Computed values

| compound | symmetry | method | remark | dissociation barrier of adsorbed H2S (MLIP, on MLIP-relaxed structures) [eV] | transition-state energy E_TS for dissociative adsorption of H2S (ML force field for both relaxation and energies) [eV] | co-adsorption energy of neighbouring H2S fragments from a machine-learning interatomic potential at its own optimised geometries [eV] |
|---|---|---|---|---|---|---|
| Ag3AsSe3(11-20) | R3c | PET-MAD, on structures that it relaxed and DFT didn't | on (11−20), S next to Ag, H to Se | 0.72 | 0.00 | -0.52 |